DFT results

Calculations on the (0001) face of Ca3MgZn6N6F2 in #160 with r2SCAN yield an E_surf of 0.16 J m⁻².
With r2SCAN+rVV10, we obtain for the (120) surface of BaNb2O6 in Pbam an E_surf of 0.97 J m⁻².
With r2SCAN, we obtain for the (11-20) face of Mg2BeN2 in #166 an E_surf of 1.25 J m⁻².
With r2SCAN, we obtain for the (0001) face of NaLiYScSeS3 in #166 an E_surf of 0.37 J m⁻².
With r2SCAN, we obtain for the (103) surface of BaSrF in P4/nmm an E_surf of 0.40 J m⁻².
With r2SCAN, we obtain for the (0001) face of TaSi2N4 in #194 an E_surf of 0.06 J m⁻².
With r2SCAN+rVV10, we obtain for the (015) face of Pa3C in #71 (remark: perhaps lowered by a distortion) an E_surf of 1.81 J m⁻².
Calculations on the (321) surface of Sc3Ir4In in Im-3m with r2SCAN yield an E_surf of 2.10 J m⁻².
With r2SCAN, we obtain for the (101) face of marcasite-type OsTe2 an E_surf of 0.91 J m⁻².
Calculations on the (001) face of K5MnZrNbO5F6 in #113 (alternate slab termination) with r2SCAN+U+rVV10 yield an E_surf of 0.73 J m⁻².
With r2SCAN, we obtain for the (114) face of Mn3Al5 in #139 an E_surf of 1.32 J m⁻².
Calculations on the (001) face of orthorhombic CdSnO3 with r2SCAN yield an E_surf of 1.37 J m⁻².
Calculations on the (013) face of YSbS3 in #62 with r2SCAN yield an E_surf of 0.36 J m⁻².
Calculations on the (110) face of InSb3O6 in #14 with r2SCAN+rVV10 yield an E_surf of 0.61 J m⁻².
Calculations on the (331) surface of FeHfTe in F-43m (no spin) with r2SCAN (remark: may be polar) yield an E_surf of 1.67 J m⁻².
With r2SCAN, we obtain for the (10-1) face of triclinic RuP4 an E_surf of 1.46 J m⁻².
Calculations on the (01-12) face of MgBeMn2Ga4Mo3O16 in #156 with r2SCAN (remark: may be polar) yield an E_surf of 1.56 J m⁻².
Calculations on the (11-20) face of Ru4Te7Se in #146 with r2SCAN (remark: may be polar) yield an E_surf of 1.15 J m⁻².
Calculations on the (021) face of Cs2TlAs3P4 in #9 with r2SCAN+rVV10 (remark: perhaps lowered by a distortion) yield an E_surf of 0.25 J m⁻².
Calculations on the (10-1) face of Sr2CdIrO6 in #14 with r2SCAN yield an E_surf of 1.11 J m⁻².
Calculations on the (111) surface of Ca6CBi2O in Fm-3m with r2SCAN yield an E_surf of 0.81 J m⁻².
With r2SCAN, we obtain for the (011) face of CdZn2Ge3As2P4 in #43 an E_surf of 0.80 J m⁻².
With r2SCAN, we obtain for the (112) face of K4ZnSeS2 in #4 an E_surf of 0.25 J m⁻².
Calculations on the (11-20) face of Co2Be6B in #189 with r2SCAN yield an E_surf of 1.98 J m⁻².
With r2SCAN, we obtain for the (121) face of CaCoO3 in #62 an E_surf of 0.85 J m⁻².
With r2SCAN, we obtain for the (201) surface of PtAsP in P213 (remark: may be polar) an E_surf of 1.70 J m⁻².
Calculations on the (10-11) face of Si5C6 in #167 with r2SCAN (remark: may be polar) yield an E_surf of 2.66 J m⁻².
With r2SCAN, we obtain for the (12-1) face of K2Ba7(O2)8 in #2 an E_surf of 0.31 J m⁻².
Calculations on the (110) surface of L12 Mg3In in Pm-3m with r2SCAN yield an E_surf of 0.71 J m⁻².
Calculations on the (111) face of Mo5IrB4 in #83 with r2SCAN yield an E_surf of 2.78 J m⁻².
Calculations on the (111) face of CdAl2Te4 in #25 (alternate slab termination) with r2SCAN+rVV10 yield an E_surf of 0.46 J m⁻².
Calculations on the (11-4) face of NaLi2BaYCd2Sb4 in #11 with r2SCAN yield an E_surf of 0.50 J m⁻².